Calculated properties

Ga3AlN3As (Cm), neutral N-on-As antisite, 32-atom cell, from the pure elements / SevenNet-l3i5 (machine-learned potential) / defect formation energy -1.91 eV